{"formula": "neutral H atom interacting with a neutral Lu atom in vacuum", "case": "spin-polarized (unrestricted), lowest state found", "xc": "scalar-relativistic r²SCAN", "N↑ − N↓ at 0.7 Å separation": 0.00, "N↑ − N↓ at 0.8 Å separation": 0.00, "N↑ − N↓ at 0.9 Å separation": 0.00, "N↑ − N↓ at 1 Å separation": 0.00, "N↑ − N↓ at 1.1 Å separation": 0.00, "N↑ − N↓ at 1.2 Å separation": 0.00}
{"formula": "clean TiN(100)", "case": "reaction Ru(EtCp)(dmpd) → Ru(EtCp)* + dmpd* (Ru(EtCp)(dmpd) = (2,4-dimethylpentadienyl)(ethylcyclopentadienyl)ruthenium) at a full inhibitor layer of butanethiol (bound by BuSH → C4H9S* + ½ H2; 5.6 per nm²), less one molecule per cell,, in-plane cell area 1.78 nm², pressure of the gas 10 Pa", "xc": "transition-state theory on rev-vdW-DF2//r²SCAN+rVV10", "remark": "not checked against measurements; from a constrained structure, not a true saddle; its electronic state is in doubt; the inhibitors move aside, over an unknown barrier; the reference layer relaxed to a lower form; with estimated vibrations", "common logarithm of the forward reaction rate coefficient (per second, from the adsorbed state) at 250 °C": -70.1}
{"formula": "gas-phase dissociative ionization e⁻ + AsH2(NHMe) → AsH(NHMe)⁺ + H + 2 e⁻", "xc": "r²SCAN-D4//ωB97X-D3(BJ)", "remark": "not checked against measurements", "0 K thermochemical threshold energy [eV]": 9.88}
{"formula": "clean GaAs(001)-(2×4)β2", "case": "reaction GaCl3(g) → GaCl2* + Cl* (dissociative adsorption; GaCl2 goes to the Ga atom and Cl to the As atom) at a threefold atom at the trench's edge and the dimer atom that it bears (bare Ga and bare As), A = 2.55 nm² per surface cell", "xc": "RPBE//r²SCAN+rVV10", "remark": "r2SCAN+rVV10 missed its lab check on barriers; one fragment hasn't reached its own site", "transition-state energy relative to the adsorbed state [eV]": 1.75, "relative energy of the transition state (zero = separated reactants) [eV]": 1.05}
{"formula": "Al₃Ti", "sg": "No. 139", "case": "Oᵢ, another low-lying interstitial site, oxygen adjacent to 3 aluminum and 1 titanium atoms, 1.61 Å from the nearest aluminum position in the perfect crystal", "xc": "r2SCAN", "Bader charge on O [e]": -1.77, "Bader atomic volume of oxygen [Å^3]": 11.6}
{"formula": "a-InGaZnO₄ with interstitial O", "case": "at a site where it rests at charge 0 as a peroxide ion, with O bonded to In at 2.12 Å, In at 2.16 Å, and O bonded to In at 2.11 Å", "xc": "HSE06", "remark": "a learned potential made the glass; not checked against measurements, and a related check on crystals missed; the RPA puts such levels lower in energy; one site in one model", "E_c − ε(0/2−) [eV]": 1.07}
{"formula": "amorphous SiO₂ film surface with an areal OH density of 4.1/nm²", "case": "reaction O-H* + AlMe2(OiPr) → O-AlMe2* + iPrOH (AlMe2(OiPr) = isopropoxodimethylaluminium) at a full inhibitor layer of bis(dimethylamino)dimethylsilane (bound by SiMe2(NMe2)2 + H* → SiC4H12N* + C2H7N; 2.1 per nm²), A = 1.45 nm² per cell", "xc": "rev-vdW-DF2//r²SCAN+rVV10", "remark": "not checked against measurements; one patch of a glass that a learned potential made; the slab has a lower form", "reaction energy from the separated reactants to the adsorbed products [eV]": -1.02, "reaction energy from the separated reactants to the separated products [eV]": -0.20}
{"formula": "clean Si0.75Ge0.25(001)-2×1", "case": "band of the antisymmetric Si-H stretch of SiH2 bonded to Si (one mode per cell) at the reacting site after the step Si2H6(g) → Si2H5* + H* (at the two atoms of one dimer (bare Si and bare Si)), in-plane cell area of 2.4 nm²", "xc": "r²SCAN+rVV10", "remark": "the product may have lower forms", "harmonic frequency ω [1/cm]": 2217, "anharmonic wavenumber estimated from a Morse potential [1/cm]": 2139, "harmonic frequency with H replaced by D [1/cm]": 1602}
{"formula": "Ge(100)-(2×1), with one H on each dimer atom", "case": "etch step (*Ge)2(*GeH)GeF + HF(g) + HF(g) → (*Ge)2GeF2 + *GeH2 + HF(g) (HF breaking the Ge-Ge dimer bond, with a second HF as the proton's relay), 1.28 nm² cell", "xc": "rev-vdW-DF2//r²SCAN+rVV10", "remark": "not checked against measurements", "combined adsorption energy E_ads of both molecules in the pre-reaction complex (negative if favourable) [eV]": -0.88, "reaction energy from separated reactants to separated products [eV]": -0.54, "energy of the adsorbed products relative to the separated reactants [eV]": -0.96, "E_des of the gaseous product [eV]": 0.42}
{"formula": "a free-standing (-101) film of 8 cation layers cut from monoclinic (P21/c) ZrO2", "case": "with 2 H2O taken up on each face per 35 Å² cell", "xc": "one-shot HSE06 on r²SCAN+rVV10 orbitals and geometries", "remark": "the same calculation in r2SCAN+rVV10 missed its lab check", "E_surf (mean of both faces, relative to the crystal and free H2O at 0 K) [J m⁻²]": 0.13, "total-energy change on adsorption per H₂O added to the pristine slab (negative if stabilizing) [eV]": -1.367}
{"formula": "the reaction dmap* → CH3N(CH3)CH2C(CH3)O* + H* on Cu(111)", "case": "dmap: 1-dimethylamino-2-propoxide", "xc": "RPBE//rev-vdW-DF2", "remark": "not checked against measurements", "energy of reaction with all species adsorbed separately [eV]": 0.42}
{"formula": "protonolysis reaction MoF₆ + HN(CH₃)₂ → Mo(N(CH₃)₂)F₅ + HF in the gas phase", "xc": "transition-state theory with Eckart tunneling on ωB97M-V//ωB97X-D3(BJ)", "remark": "this method missed its lab check on rates", "log10 k_HPL at 100 °C (k in cm³/molecule/s)": -21.9, "log10 k_HPL at 200 °C (k in cm³/molecule/s)": -20.3, "log10 k_HPL at 300 °C (k in cm³/molecule/s)": -19.3, "log10 k_HPL at 400 °C (k in cm³/molecule/s)": -18.5}